Computed values

According to strained cells' stresses (r2SCAN), GaAlSb2 [R3m] has a longitudinal elastic modulus (AMSET input) of 99 GPa.
At the strained cells' stresses (r2SCAN+rVV10) level, cesium lanthanum telluride (CsLaTe2) [R-3m, #166] shows a longitudinal elastic modulus (AMSET input) of 48 GPa.
At the strained cells' stresses (r2SCAN) level, ordered Hg0.25Zn0.75S [Pmn2_1, #31] shows a longitudinal elastic modulus (AMSET input) of 111 GPa.
At the strained cells' stresses (r2SCAN+rVV10) level, aluminum selenide (AlSe) [P6_3/mmc, #194] (temperature: 600, carriers: electrons, doping: 19) shows a longitudinal elastic modulus (AMSET input) of 56 GPa.
According to strained cells' stresses (r2SCAN+rVV10), cubic ZnS (temperature: 600, bands: hse06, carriers: electrons, doping: 19) has a longitudinal elastic modulus (AMSET input) of 129 GPa.
According to strained cells' stresses (r2SCAN), mercury zinc telluride (HgZn2Te3) [Imm2, #44] (temperature: 600, bands: hse06, carriers: holes, doping: 19) has a longitudinal elastic modulus (AMSET input) of 74 GPa.
According to strained cells' stresses (r2SCAN), monoclinic Cu2SiS3 has a longitudinal elastic modulus (AMSET input) of 142 GPa.
At the strained cells' stresses (r2SCAN+rVV10) level, Cd3SeS2 [Cmc2_1, #36] (temperature: 600, bands: hse06, carriers: electrons, doping: 19) shows a longitudinal elastic modulus (AMSET input) of 80 GPa.
According to strained cells' stresses (r2SCAN), strontium tin oxide (SrSn2O3) [Pnma, #62] has a longitudinal elastic modulus (AMSET input) of 71 GPa.
At the strained cells' stresses (r2SCAN) level, ZnCdSeS [R3m, #160] shows a longitudinal elastic modulus (AMSET input) of 89 GPa.
At the strained cells' stresses (r2SCAN) level, MgCu2SiSe4 [I-42m, #121] shows a longitudinal elastic modulus (AMSET input) of 102 GPa.
According to strained cells' stresses (r2SCAN+rVV10), magnesium indium selenide (Mg3In2Se6) [R-3m, #166] (temperature: 600, bands: hse06, carriers: electrons, doping: 19) has a longitudinal elastic modulus (AMSET input) of 66 GPa.